rev-vdW-DF2 run on atomic H adsorbed on Ru/Si-terminated CsCl-type RuSi(110) precovered with 12.3 F per nm², 0.97 nm² surface supercell (remark: the surface itself rearranges; the layer rearranges into a lower form than its reference; an adsorbed state may be short-lived; the layer has a lower arrangement that the search missed; may include a further rebuilding of the surface) finished: Bader charge on the adsorbate (net) = -0.21 e, work function change upon adsorption, ΔΦ = -0.03 eV, highest harmonic vibrational frequency of the adsorbate = 1033 1/cm
rev-vdW-DF2 run on SiH3Cl on Si-terminated Mo3Si(110) with 3.0 preadsorbed CO per nm², 1.35 nm² surface supercell finished: Bader charge on the adsorbate (net) = -0.40 e, work function change upon adsorption, ΔΦ = 0.08 eV, highest harmonic vibrational frequency of the adsorbate = 2142 1/cm
rev-vdW-DF2 run on CuCp adsorbed on Al/Cu-terminated η2-CuAl(001) (axes b < c < a) finished: Bader charge on the adsorbate (net) = -0.54 e, adsorption-induced work function shift Δφ for a surface area of 1.23 nm² per adsorbate = -0.25 eV, highest harmonic vibrational frequency of the adsorbate = 3155 1/cm
rev-vdW-DF2 run on Hf(CH3)(NH3)Cp2 adsorbed on Hf/N-terminated HfN(100) finished: Bader charge on the adsorbate (net) = -0.65 e, adsorption-induced work function shift Δφ for a surface area of 1.54 nm² per adsorbate = -0.18 eV, highest harmonic vibrational frequency of the adsorbate = 3440 1/cm